DFT results

[r2SCAN meta-GGA] GaZnTi6 (P4/mmm, #123), neutral titanium vacancy (next to 2 Ga, 8 Ti and 2 Zn), 32-atom supercell: mean radial displacement of the defect's first coordination shell (positive outward) = -0.027 Å, maximum host-atom displacement = 0.088 Å
[r2SCAN meta-GGA] Ni3RhY4 (Pmm2, #25), iron replacing nickel (site 1 of 3), 1/12 substitution: substitutional energy = 1.22 eV
[DFT-LDA] Pb6CdTe7 (I4/mmm), Ag substituting for Pb (site 2 of 3), 1 in 12 (remark: doubtful): cell spin magnetic moment = 0.000 Bohr magnetons, maximum spin magnetic moment on a single atom = 0.000 Bohr magnetons
[DFT (PBEsol)] FeZnPO5 (P-1, #2): maximum spin magnetic moment on a single atom = 3.514 Bohr magnetons
[HSE06 hybrid DFT] In2AgSbTe2 (Cmc2_1, #36): cell length a = 13.85 Å, unit-cell edge length b = 7.958 Å, cell length c = 7.606 Å, D_calc = 5.662 g/cm³, nearest-neighbor distance averaged over all atoms = 2.778 Å, shortest interatomic distance = 2.723 Å
[r2SCAN meta-GGA] Zr2Mg3 (R-3m, #166), cadmium replacing magnesium (next to 9 Mg and 3 Zr), 8.33% Cd substitution: density of states N(E) averaged over approximately E_F ± 0.4 eV = 0.702 states/eV per atom
[r2SCAN meta-GGA] Rh4Ru (C2/m, #12), neutral antisite ruthenium on the rhodium sublattice, 30-atom supercell: density of states N(E) averaged over approximately E_F ± 0.4 eV = 1.161 states/eV per atom
[rVV10] HfCo2Si2 (I4/mmm, #139), antimony replacing silicon, 1/10 substitution (remark: doubtful: it includes the strain energy of another functional's geometry): substitutional energy = 2.54 eV
[r2SCAN+SOC] marcasite-type RuN2: density of states N(E) averaged over approximately E_F ± 0.2 eV = 0.343 states/eV per atom
[r2SCAN meta-GGA] ZrCo2P2 (P-3m1), (11-20) surface, 5.4 Å film: nearest-neighbor distance averaged over all atoms = 2.219 Å, extent of the slab's atomic coordinates along the surface normal = 3.759 Å, shortest interatomic distance = 2.091 Å
[r2SCAN meta-GGA] AuSiAs (P1, #1), neutral arsenic vacancy, supercell size: 36 atoms, reference: pure elements: formation energy = 2.85 eV
[WC] LaRhGeO (P4/nmm), (100) surface, 6.2 Å film: density of states N(E) averaged over approximately E_F ± 0.2 eV = 0.402 states/eV per atom
[SCAN+rVV10] Ni4CaSi2(001) surface (P4_2/mnm, #136), d_slab = 7.2 Å: calculated bandgap energy = 0.00 eV
[PBEsol+DMFT] Al12Cr, (001)-oriented slab, roughly 8 angstroms thick: largest screened d-shell local moment in the paramagnetic phase = 0.921 Bohr magnetons, max. d-shell μ_inst = 2.181 Bohr magnetons, quasi-particle mass in units of the bare band mass = 1.319
[DFT (PBEsol)] AlKS2 (C2, #5), lead replacing aluminum (site 2 of 2), 1/8 substitution: cell spin magnetic moment = 1 Bohr magnetons, maximum spin magnetic moment on a single atom = 0.215 Bohr magnetons
[DFT (PBEsol)] Sc3As2(010) surface (Pnma, #62), d_slab = 5.8 Å: density of states N(E) averaged over approximately E_F ± 0.2 eV = 1.252 states/eV per atom
[HSE06 hybrid DFT] RbPtO6I (P312), neutral O interstitial, 27-atom cell: calculated largest eigenvalue gap in the neighborhood of the Fermi level = 3.563 eV, calculated HOMO-LUMO gap = 3.563 eV
[r2SCAN meta-GGA] ZnSiO3(11-20) surface (R3m, #160), d_slab = 7.8 Å: surface energy = -0.01 J m-2
[HSE12s] NbTaSr2O6 (P4/mmm, #123), neutral tantalum self-interstitial, 30-atom supercell: density of states N(E) averaged over approximately E_F ± 0.4 eV = 0.224 states/eV per atom
[PET-OMat-S (machine-learned potential)] Al2Cu3Au (I4_1/amd, #141): bulk modulus K = 125 GPa
[HSE06 hybrid DFT] NaHgSe (C2/m), neutral Na-on-Hg antisite, 24-atom cell, from the pure elements: formation energy = 0.07 eV
[DFT-LDA] cinnabar-type HgSe, niobium replacing mercury, 1/12 substitution: calculated HOMO-LUMO gap = 0.000 eV
[PET-OMAD-S (machine-learned potential)] Hg2Mg2Se3S (Pm, #6): bulk modulus K = 49 GPa
[DFT (PBEsol)] Sn3Ge4Si5 (Cm), neutral Si vacancy (next to 1 Ge and 3 Sn), 24-atom cell, from the pure elements: formation energy = 0.87 eV